First-principles data

PBE gives NiPdPt2Co2 (No. 12) (biaxial ε_∥ = +1%, (001) plane) a net spin moment of 0.93 μ_B/atom.
PBE gives Pd3Ti3GeSi2 (No. 189) (biaxial ε_∥ = -3.6%, (0001) plane) a density of states within about 0.2 eV of the Fermi energy of 0.634 states/eV per atom, an E_strained − E_unstrained of 31.91 meV/atom and an avg. in-plane stress (+ = tension) of -9.796 GPa.
PBEsol gives Ga2InN3 (No. 119) (+2% strain along [001], no Poisson relaxation) a calculated E_gap of 0.54 eV.
PBE gives lead magnoniobate (No. 164) a ΔE_f of -2.07 eV atom⁻¹.
PBEsol gives CuBiO3 (R-3c) (at 6 GPa) a calculated E_gap of 0.00 eV.
r2SCAN predicts that AlCuAsCl (No. 160) has a reciprocal of the direction-averaged inverse hole effective mass of 0.405 m_e.
PET-OMat-S (machine-learned potential) gives D022 GaMn3 a mean atomic volume of 12.4 A^3/atom.
PBE gives Sc2InN3 (No. 139) (keeping the YSc2N3 lattice) a compression modulus of 145 GPa.